{"compound": "InGaZnO₄ in a low-density amorphous state at 5.53 g/cm³", "system": "Zn atom (bonded to 4 O; 2.66 Å from the defect) at an O vacancy (charge +2; the missing O was bonded to 1 In and 3 Zn; nearest metals Zn at 2.1 Å, In at 2.2 Å, Zn at 2.7 Å, Zn at 2.8 Å and Ga at 3.3 Å)", "method": "LAK on r²SCAN geometries", "remark": "such values missed their lab check; a learned potential made the glass", "electric quadrupole interaction constant C_Q(⁶⁷Zn) [MHz]": 32.7}